formula & space group & method & remark & net magnetic moment [μB/atom] \\
\hline
Ir$_{3}$V & P6$_{3}$/mmc & DFT (r2SCAN) & - & 0.00 \\
AlGaMo & Cmcm & r2SCAN+rVV10 & - & 0.00 \\
Zr8AgAl2Pb4N4 & Pmm2 & DFT (r2SCAN) & - & 0.00 \\
Al$_{7}$In$_{2}$Zn$_{2}$P$_{9}$ & Imm2 & r2SCAN+rVV10 & - & 0.00 \\
PdCoO$_{2}$ & P6$_{3}$/mmc & r2SCAN+U & - & 0.00 \\
Li2Mg2Hf3N6 & P3m1 & DFT (r2SCAN) & - & 0.00 \\
MgCs$_{4}$O$_{3}$ & P-1 & r2SCAN+rVV10 & - & 0.00 \\
Bi$_{2}$Pt$_{3}$Rh$_{2}$Sb$_{4}$ & P-3m1 & r2SCAN+D3 & - & 0.00 \\
AgIr(SO4)2 & C2/m & hybrid DFT (HSE06) & - & 0.00 \\
Cd2SnGeAs4 & I-4 & r2SCAN+rVV10 & - & 0.00 \\
Ruddlesden-Popper Fe$_{2}$Sr$_{3}$O$_{7}$ & - & r2SCAN+U & the magnetic order is undecided & 0.67 \\
Cd$_{6}$Na$_{12}$Te$_{11}$ & Cm & r2SCAN+rVV10 & - & 0.00 \\
FeMg$_{3}$O$_{4}$ & Pm-3m & DFT (r2SCAN) & the magnetic order is undecided & 0.00 \\
SnCdCuAgSe$_{4}$ & I-4 & r2SCAN+rVV10 & - & 0.00 \\
Mn2TiO5 & Cmcm & hybrid DFT (HSE06) & - & 0.00 \\
ordered Sn$_{0.5}$Si$_{0.5}$I$_{4}$ & P2$_{1}$3 & r2SCAN+rVV10 & - & 0.00 \\
Au$_{12}$Cu$_{7}$Pd$_{12}$Ir & Pm-3m & DFT (r2SCAN) & - & 0.00 \\
UBa$_{3}$O$_{6}$ & R-3 & r2SCAN+rVV10 & - & 0.00 \\
Ta$_{6}$Hf$_{6}$CsGe$_{3}$C$_{6}$Cl$_{6}$ & P-62m & DFT (r2SCAN) & - & 0.00 \\
Ta8PdCu & R-3m & r2SCAN+rVV10 & - & 0.00 \\
BiNiMn$_{4}$Te & Ima2 & DFT (r2SCAN) & - & 2.43 \\
Li2Mg3Ti5O3N5F2 & P4/mmm & DFT (r2SCAN) & - & 0.00 \\
Ga$_{2}$Ni$_{12}$CoSb & P4/mmm & DFT (r2SCAN) & the magnetic order is undecided & 0.00 \\
CdBi$_{2}$GeS$_{6}$ & Pmn2$_{1}$ & r2SCAN+rVV10 & - & 0.00 \\